{"compound": "Sn₂Ge₂SeS₃", "space_group": "No. 6", "method": "HSE", "calculated direct band gap [eV]": 1.53, "calculated fundamental gap including spin–orbit effects [eV]": 1.07}
{"compound": "Cu₆AlSi", "space_group": "No. 187", "system": "spin-orbit: if heavy", "method": "r²SCAN", "300 K resistivity of 8-nm-wide square nanowires from r2SCAN, corrected for spin-orbit interaction where applicable [micro-ohm cm]": 12.6}
{"compound": "Pd₃Pb₂Sb", "space_group": "No. 194", "method": "GGA-PBEsol", "cell volume per atom [A^3/atom]": 21.0}
{"compound": "Ag₂CoSnS₄", "space_group": "No. 82", "method": "r²SCAN+rVV10", "maximum magnetic moment on an individual atom [Bohr magnetons]": 2.29, "saturation magnetization [T]": 0.00, "energy by which FM order is favored over the best competing order [meV per magnetic atom]": -14}
{"compound": "Be₂GeO₄", "space_group": "No. 82", "method": "HSE", "calculated direct band gap [eV]": 6.18}
{"compound": "B1 MgTe", "system": "temperature: 300", "method": "derived from AMSET without the carriers' screening of phonons (r²SCAN's bands fitted to HSE06's, with spin-orbit coupling), and from the phonons' Boltzmann equation (r²SCAN+rVV10)", "dimensionless figure of merit at 600 K, optimised over electron concentration, with the phonon thermal conductivity scaled from 300 K": 0.22}
{"compound": "K₃NaGa₄O₈", "space_group": "No. 29", "method": "r²SCAN", "cell volume per atom [A^3/atom]": 14.5}
{"compound": "ordered SnAs₁.₅P₀.₅", "space_group": "No. 44", "method": "HSE", "ΔE_f [eV per atom]": -0.01}